Calculated properties

r²SCAN+SOC run on HfTi3C2N2 [Pmmm] finished: volume = 10.4 Å³ per atom
HSE06 run on BaPtAuGe2 [I-4m2] finished: energy of formation = -0.60 eV per atom
r2SCAN run on Ca2Au3Ga [Cm] finished: resistivity at 300 K = 31.3 μΩ cm
r2SCAN run on BaPt2Cu3 [P6/mmm] finished: resistivity from phonons at 300 K (in the basal plane) = 20.48 μΩ cm, resistivity from phonons at 300 K (along c) = 10.11 μΩ cm, electron-phonon coupling constant λ = 0.286, electrons' mean free path at 300 K = 11.85 nm
r²SCAN+D3(BJ)+SOC run on MoSiSb [I4mm] finished: density of states within about 0.2 eV of the Fermi level = 0.457 states/eV per atom, mean Fermi velocity = 6.601 10⁵ m/s
PBEsol run on Ti3Pt2Al [P4/mmm] finished: bulk modulus = 173 GPa
r²SCAN+D3(BJ) run on Hg4OTe3 [P3m1] finished: energy of formation = -0.06 eV per atom
WC run on VNi2Zn [P4/mmm] finished: volume = 11.5 Å³ per atom
r²SCAN+D3(BJ)-ATM run on AsPS3 [Pc] finished: volume = 23.4 Å³ per atom
r2SCAN run on Ti4IrCu [P4/mmm] finished: density of states within about 0.2 eV of the Fermi level = 0.501 states/eV per atom
r2SCAN run on ZrGe2O6 [P-31m], under +6.75% shear between [11-20] and [0001] finished: lowest optical phonon at the zone centre (negative if imaginary) = 149.4 cm⁻¹, mean electronic relative permittivity = 4.283, long-wavelength refractive index (mean over directions) = 2.070
PBEsol run on BaScPd2Ga2 [P-3m1] finished: lowest optical phonon at the zone centre (negative if imaginary) = 55.26 cm⁻¹, resistivity from phonons at 300 K (in the basal plane) = 33.93 μΩ cm, resistivity from phonons at 300 K (along c) = 82.81 μΩ cm, electron-phonon coupling constant λ = 0.528, electrons' mean free path at 300 K = 3.702 nm